Simulation summary

When Hf substituting for Y in C-type yttrium(III) oxide (charge 0, spin 1/2, on the Y site with 6 O at a mean 2.28 Å, about C1 symmetry, nucleus: Y with 6 O at 2.23 to 2.43 Å, with the most spin) is calculated with hybrid DFT (HSE06) (remark: hardly checked against measurements for such a metal; the orbital term is left out, and may be large; the isotropic part lacks core polarization), the ⁸⁹Y isotropic hyperfine coupling constant is -36.2 MHz and the axial component b of the ⁸⁹Y hyperfine tensor (where A∥ = a + 2b) is -3.50 MHz.